Crystal & Symmetry & Case & Method & E_strained − E_unstrained [meV per atom] & Mean in-plane stress σ∥ (positive = tensile) [GPa] \\
\hline
Zr3Ag & Pm-3m & -1% biaxial strain in the (001) plane & MACE-MPA-0 (machine-learned potential) & 0.702 & -0.548 \\